Computed values

Formula	Space group	Theory	Remark	net magnetization [μB per atom]
MnAl3Ge	P-1	r2SCAN meta-GGA	-	0.00
BaCoInO4	P-1	r²SCAN+U	-	0.00
BePdF6	P2_1/c	r2SCAN meta-GGA	-	0.00
Ni2CuC2	R-3m	r2SCAN meta-GGA	-	0.00
TiCr2	Fd-3m	r2SCAN meta-GGA	-	0.00
TiWS4	P1	r²SCAN+rVV10	-	0.00
A15 trivanadium silicide	Pm-3n	r2SCAN meta-GGA	the magnetic order is undecided	0.19
Y2Mg4C3Se	P2_1/m	r2SCAN meta-GGA	-	0.00
BaZnSnSe4	Fdd2	r2SCAN meta-GGA	-	0.00
La3Mg4Sb5O21	C2	r2SCAN meta-GGA	-	0.00
Sc2V5Fe4Ni2Sb7	I-4m2	DFT (PBEsol)	the magnetic order is undecided	0.05
Ca2Lu3Co5C5	P4_2	r2SCAN meta-GGA	-	0.00
Cr4Pd	I4/mmm	r²SCAN+rVV10	-	0.00
NaSc2Ti2VN6	P-3m1	DFT (PBEsol)	-	0.00
In8SbAs7	F-43m	r²SCAN+rVV10	-	0.00
V4ZnSi3	I4/mmm	r2SCAN meta-GGA	-	0.00
AuCrF7	P-1	r²SCAN+U+rVV10	-	0.00
FeRhAl2	Pmmn	r2SCAN meta-GGA	the magnetic order is undecided	0.60
WSb2F	Pmmn	r²SCAN+rVV10	-	0.00
Au6AlSi	C2/c	r2SCAN meta-GGA	-	0.00
V4As3	Cmcm	DFT (PBEsol)	-	0.00
ScAg3Sb2	P4mm	r²SCAN+rVV10	-	0.00
HfVB4	Pbam	r2SCAN meta-GGA	-	0.00
Zr3Cd2B4	R3m	r2SCAN meta-GGA	-	0.00
Ti7Mn8Ga	Pm-3m	DFT (PBEsol)	-	0.43
Ba3ZrO5	C2	r2SCAN meta-GGA	-	0.00
Mn2F5	Cmcm	r²SCAN+U	-	0.00
CuCoCr2Te6	P-4m2	r²SCAN+rVV10	the magnetic order is undecided	0.55
MnCo2Ir	P4/mmm	r2SCAN meta-GGA	-	2.17
RuIr2O7	Immm	r²SCAN+rVV10	the magnetic order is undecided	0.00
RuV2O7	C2/m	r²SCAN+rVV10	-	0.00
Fe3Zn3As4	Pmc2_1	r²SCAN+rVV10	-	0.00